[r2SCAN+rVV10] Cr4Pd (I4/mmm): bulk modulus = 120 GPa
[r2SCAN+U+rVV10] F8MoTi (P-3): bulk modulus = 20 GPa
[r2SCAN+D4] Hf2SBr2 (P63/mmc): bulk modulus = 47 GPa
[r²SCAN] Co3Pt (Pm-3m): bulk modulus = 208 GPa